Computed values

Calculations on a Ta substitutional on Si (Ta_Si) in 4H-SiC (P6₃mc, hexagonal) (4H polytype, charge +1, on the Si site with 4 C at 1.88 to 1.89 Å, atom: Si with 4 C at 1.88 to 1.90 Å, 3.2 Å from the defect) with PBEsol ΔSCF on r2SCAN geometries (remark: such values missed their lab check; the frozen core may make Si's shifts 10 to 20% too large) yield a Si 2p BE shift referenced to the same crystallographic site in the pristine host of 0.45 eV and a Si 2p core-level shift with respect to the site-averaged pristine bulk value of 0.47 eV.